formula	space group	theory	remark	result
Hf3Zr6Ti3Fe2Se4	#157	PET-OMat-S (machine-learned potential)	-	GH 57.73 GPa; modulus of elasticity (Hill average) 148.7 GPa; single-crystal elastic constant C11 192.8 GPa; single-crystal elastic constant C12 81.15 GPa; single-crystal elastic constant C13 82.98 GPa; single-crystal elastic constant C33 173.3 GPa
Mg3HgTe4	#215	PET-OMat-S (machine-learned potential)	-	GH 10.83 GPa; modulus of elasticity (Hill average) 29.40 GPa; single-crystal elastic constant C11 42.44 GPa; single-crystal elastic constant C12 30.10 GPa; single-crystal elastic constant C44 15.79 GPa; VRH Poisson's ratio 0.357
Y2FeGa6	Fm-3m	PET-OMat-S (machine-learned potential)	-	GH 30.14 GPa; modulus of elasticity (Hill average) 80.18 GPa; single-crystal elastic constant C11 165.5 GPa; single-crystal elastic constant C12 35.24 GPa; single-crystal elastic constant C44 16.95 GPa; VRH Poisson's ratio 0.330
LiIn2BiSeS	#44	DFT-PBEsol	-	GH 13.29 GPa; modulus of elasticity (Hill average) 35.17 GPa; energy relative to the composition-weighted average of LiIn2BiSe2 and LiIn2BiS2 in their I-4m2 forms 1.811 meV/atom; VRH Poisson's ratio 0.324; isotropic aggregate VP 3.045 km s⁻¹; transverse elastic wave velocity in the polycrystal 1.555 km s⁻¹
Rh8FeCo	#65	MACE-MPA-0 (machine-learned potential)	-	GH 129.1 GPa; modulus of elasticity (Hill average) 329.8 GPa; maximum zone-centre vibrational frequency of the computational cell 224.5 cm^-1; energy relative to the composition-weighted average of Rh4Co and Rh4Fe in their I4/mmm forms -6.795 meV/atom; VRH Poisson's ratio 0.278; isotropic aggregate VP 6.088 km s⁻¹
RuRh2Co2Al5	#8	PET-OMat-S (machine-learned potential)	-	GH 110.5 GPa; modulus of elasticity (Hill average) 276.8 GPa; VRH Poisson's ratio 0.252; isotropic aggregate VP 6.771 km s⁻¹; transverse elastic wave velocity in the polycrystal 3.897 km s⁻¹; Debye temperature derived from elastic moduli 551.2 K
Ga3Al2BAs6	#5	DFT-PBEsol	-	GH 47.25 GPa; modulus of elasticity (Hill average) 117.9 GPa; VRH Poisson's ratio 0.248; Vickers hardness (empirical model) 7.135 GPa
RaTe	Fm-3m	HSEsol+SOC	-	GH 16.68 GPa; modulus of elasticity (Hill average) 42.43 GPa; single-crystal elastic constant C11 74.25 GPa; single-crystal elastic constant C12 9.40 GPa; single-crystal elastic constant C44 10.32 GPa; VRH Poisson's ratio 0.272
TaRhCu2Ni2	#44	MACE-MPA-0 (machine-learned potential)	-	GH 91.00 GPa; modulus of elasticity (Hill average) 238.5 GPa; maximum zone-centre vibrational frequency of the computational cell 363.8 cm^-1; energy relative to the composition-weighted average of TaRhNi4 and TaRhCu4 in their F-43m forms 8.595 meV/atom; VRH Poisson's ratio 0.310; isotropic aggregate VP 5.336 km s⁻¹
GaAl4P2As3	#119	PET-MAD-S 1.6 (machine-learned potential)	-	GH 43.02 GPa; modulus of elasticity (Hill average) 107.5 GPa; single-crystal elastic constant C11 137.7 GPa; single-crystal elastic constant C12 24.72 GPa; single-crystal elastic constant C13 52.43 GPa; single-crystal elastic constant C33 110.7 GPa
TaNb3AsP3	#5	PET-OMat-S (machine-learned potential)	-	GH 102.2 GPa; modulus of elasticity (Hill average) 258.4 GPa; VRH Poisson's ratio 0.265
GaB3N4	P-43m	MACE-MPA-0+D3(BJ) (machine-learned potential)	-	GH 201.9 GPa; modulus of elasticity (Hill average) 497.5 GPa; maximum zone-centre vibrational frequency of the computational cell 1036 cm^-1; energy relative to the composition-weighted average of GaN and BN in their F-43m forms 319.3 meV/atom; VRH Poisson's ratio 0.232; Vickers hardness (empirical model) 30.49 GPa
SnGeSb4Te8	Pm	rVV10	-	GH 19.84 GPa; modulus of elasticity (Hill average) 49.70 GPa; VRH Poisson's ratio 0.252
H2HgNBr	#51	MACE-MPA-0+D3(BJ) (machine-learned potential)	-	GH 8.51 GPa; modulus of elasticity (Hill average) 23.26 GPa; maximum zone-centre vibrational frequency of the computational cell 3285 cm^-1; VRH Poisson's ratio 0.366; isotropic aggregate VP 2.642 km s⁻¹; transverse elastic wave velocity in the polycrystal 1.214 km s⁻¹
MgLaPd2	#166	SevenNet-0 (machine-learned potential)	-	GH 23.58 GPa; modulus of elasticity (Hill average) 64.10 GPa; single-crystal elastic constant C11 116.2 GPa; single-crystal elastic constant C12 62.04 GPa; single-crystal elastic constant C13 62.16 GPa; single-crystal elastic constant C33 86.02 GPa
Cu5AgO2	#8	MACE-MPA-0 (machine-learned potential)	-	GH 20.95 GPa; modulus of elasticity (Hill average) 58.57 GPa; maximum zone-centre vibrational frequency of the computational cell 485.9 cm^-1; VRH Poisson's ratio 0.398; isotropic aggregate VP 4.013 km s⁻¹; transverse elastic wave velocity in the polycrystal 1.654 km s⁻¹
Hf2TiNbN4	#160	MACE-MPA-0 (machine-learned potential)	-	GH 127.1 GPa; modulus of elasticity (Hill average) 331.1 GPa; single-crystal elastic constant C11 446.5 GPa; single-crystal elastic constant C12 185.1 GPa; single-crystal elastic constant C13 215.1 GPa; single-crystal elastic constant C33 385.8 GPa
Ca2Pd6As3	#189	SevenNet-0 (machine-learned potential)	-	GH 19.25 GPa; modulus of elasticity (Hill average) 53.65 GPa; single-crystal elastic constant C11 117.4 GPa; single-crystal elastic constant C12 84.00 GPa; single-crystal elastic constant C13 64.45 GPa; single-crystal elastic constant C33 102.6 GPa
Fr2PdBr6	#225	DFT-PBEsol	-	GH 5.86 GPa; modulus of elasticity (Hill average) 14.83 GPa; single-crystal elastic constant C11 16.34 GPa; single-crystal elastic constant C12 7.67 GPa; single-crystal elastic constant C44 7.16 GPa
CuHg2AlS4	#82	hybrid DFT (HSE06)	doubtful: the differences between the cells may be largely numerical noise or rounding	GH 25.43 GPa; modulus of elasticity (Hill average) 67.25 GPa; single-crystal elastic constant C11 85.26 GPa; single-crystal elastic constant C12 54.41 GPa; single-crystal elastic constant C13 52.32 GPa; single-crystal elastic constant C33 79.57 GPa
Nb2CoSi2	#12	MACE-MPA-0 (machine-learned potential)	-	GH 106.1 GPa; modulus of elasticity (Hill average) 276.2 GPa; VRH Poisson's ratio 0.301; isotropic aggregate VP 7.284 km s⁻¹; transverse elastic wave velocity in the polycrystal 3.883 km s⁻¹; Debye temperature derived from elastic moduli 533.3 K
PdNi2Ge2	#6	PET-OMat-S (machine-learned potential)	-	GH 39.96 GPa; modulus of elasticity (Hill average) 109.8 GPa; VRH Poisson's ratio 0.374; isotropic aggregate VP 4.717 km s⁻¹; transverse elastic wave velocity in the polycrystal 2.118 km s⁻¹; Debye temperature derived from elastic moduli 296.8 K
InAl3As2Sb2	#156	MACE-MPA-0 (machine-learned potential)	-	GH 22.53 GPa; modulus of elasticity (Hill average) 59.18 GPa; single-crystal elastic constant C11 79.56 GPa; single-crystal elastic constant C12 38.57 GPa; single-crystal elastic constant C13 34.08 GPa; single-crystal elastic constant C33 105.4 GPa
Ga2Se5	#12	PET-OMAD-S+D3(BJ) (machine-learned potential)	-	GH 20.89 GPa; modulus of elasticity (Hill average) 51.76 GPa; VRH Poisson's ratio 0.239
La2PdZn	#11	PET-MAD-S 1.6 (machine-learned potential)	doubtful: it relaxed to a cell whose proportions differ from the given one's by over 8%	GH 11.41 GPa; modulus of elasticity (Hill average) 31.88 GPa; VRH Poisson's ratio 0.397; isotropic aggregate VP 3.072 km s⁻¹; transverse elastic wave velocity in the polycrystal 1.268 km s⁻¹; Debye temperature derived from elastic moduli 143.7 K
Mg3Y4Bi	#166	PET-OMAD-S (machine-learned potential)	-	GH 18.97 GPa; modulus of elasticity (Hill average) 50.00 GPa; single-crystal elastic constant C11 84.49 GPa; single-crystal elastic constant C12 31.41 GPa; single-crystal elastic constant C13 19.98 GPa; single-crystal elastic constant C33 101.0 GPa
YPt3As	#107	MACE-MPA-0 (machine-learned potential)	-	GH 27.66 GPa; modulus of elasticity (Hill average) 77.68 GPa; single-crystal elastic constant C11 145.6 GPa; single-crystal elastic constant C12 120.1 GPa; single-crystal elastic constant C13 121.2 GPa; single-crystal elastic constant C33 234.9 GPa
La3RuSn	P21/m	MACE-MPA-0 (machine-learned potential)	-	GH 14.64 GPa; modulus of elasticity (Hill average) 38.93 GPa; VRH Poisson's ratio 0.329; isotropic aggregate VP 2.836 km s⁻¹; transverse elastic wave velocity in the polycrystal 1.431 km s⁻¹; Debye temperature derived from elastic moduli 154.5 K
SrAgBi	#216	SevenNet-l3i5 (machine-learned potential)	-	GH 11.60 GPa; modulus of elasticity (Hill average) 31.89 GPa; single-crystal elastic constant C11 59.09 GPa; single-crystal elastic constant C12 34.15 GPa; single-crystal elastic constant C44 11.05 GPa; VRH Poisson's ratio 0.375
Mn6Co5Ni	#71	SevenNet-0 (machine-learned potential)	-	GH 27.92 GPa; modulus of elasticity (Hill average) 76.97 GPa; VRH Poisson's ratio 0.379; isotropic aggregate VP 4.319 km s⁻¹; transverse elastic wave velocity in the polycrystal 1.910 km s⁻¹; Debye temperature derived from elastic moduli 277.7 K
V3SiGe5	#5	PET-MAD-S 1.6 (machine-learned potential)	-	GH 115.8 GPa; modulus of elasticity (Hill average) 274.3 GPa; maximum zone-centre vibrational frequency of the computational cell 356.4 cm^-1; energy relative to the composition-weighted average of VSi2 and VGe2 in their P6222 forms 15.98 meV/atom; VRH Poisson's ratio 0.185; isotropic aggregate VP 6.455 km s⁻¹
Co8Ga	I4/mmm	PET-OMat-S (machine-learned potential)	-	GH 84.41 GPa; modulus of elasticity (Hill average) 217.0 GPa; single-crystal elastic constant C11 296.6 GPa; single-crystal elastic constant C12 79.26 GPa; single-crystal elastic constant C13 131.7 GPa; single-crystal elastic constant C33 239.2 GPa